Computed values

The complex formed by Li incorporated on the Ga sublattice and Al incorporated on the Ga sublattice in wurtzite gallium mononitride (net spin 2 μB at charge 0 and 1 μB at charge -1) was studied in HISS (remark: this method missed its lab check), where its (0/−) CTL above the VBM equals 1.00 eV and its (0/−) CTL below the CBM equals 3.06 eV.
The complex formed by antisite Si on the N sublattice and Mg incorporated on the Si sublattice in beta-trisilicon tetranitride (in its lowest form at each charge) was studied in DD-r2SCAN (remark: its two charges lie on unlike sites or axes; not checked against measurements), where its (3+/+) CTL above the VBM equals 2.79 eV, its d(ET − EV)/dp, +3/+1 level equals 4 meV/GPa and its rate of change with pressure of EC − ET for the (+3/+1) level equals 10 meV/GPa.
Ca on Y's site next to Ge on Y's site in cubic Y2O3 (Ia-3) (in its lowest form at each charge) was studied in HSE (remark: its two charges lie on unlike sites or axes; not checked against measurements), where its (+/0) CTL above the VBM equals 0.96 eV, its d(ET − EV)/dp, +1/0 level equals -10 meV/GPa and its rate of change with pressure of EC − ET for the (+1/0) level equals 39 meV/GPa.
Within HSE, the complex formed by a missing Zn atom and Mg incorporated on the Zn sublattice in InGaZnO₄ (indium gallium zinc oxide) (P2/m, no. 10) (with its cations ordered, net spin 1 μB at charge +1 and 0 μB at charge 0) (remark: one charge is never the lowest (negative U)) is found to have a (+/0) CTL above the VBM of 1.29 eV and a (+/0) CTL below the CBM of 1.73 eV.